Computed values

Formula; Space group; Case; Functional; Result; measured
YAl3N4 (yttrium aluminum nitride); No. 8; C substitutional on N (C(N)) (site 3 of 8), 6.25% C-doped; HSE06@PBE; "calculated electronic gap between occupied and empty levels 1.612 eV; total magnetic moment per cell 1 μB; maximum atom-resolved spin moment 0.207 μB"; -
TiMoWReS8; Pmm2; -; PBE+D3(BJ); volume 17.1 Å3/atom; -
Al10Sb5PAs4; No. 1; -; PET-MAD-S 1.6 (machine-learned potential); volume 25.8 Å3/atom; -
Sb4Se3Te3; No. 8; -; SevenNet-0+D3(BJ) (machine-learned potential); E_f -0.21 eV/atom; -
Mg4CdO5 (magnesium cadmium oxide); No. 71; (010) face, film thickness 8.6 Å; LDA; electron affinity χ 3.01 eV; -
tetragonal BiOCl; -; freestanding sheet, 2-layer; HSE06@PBE; calculated E_gap 3.66 eV; bulk BiOCl (P4/nmm): band gap 3.4 eV
Cu-In compound CuIn4; No. 68; (110) face, film thickness 5.5 Å; PBEsol; work function φ 4.21 eV; -
γ-AlH3(010) surface; -; film thickness 7.4 Å; MACE-MPA-0 (machine-learned potential); surface energy σ 0.29 J/m2; -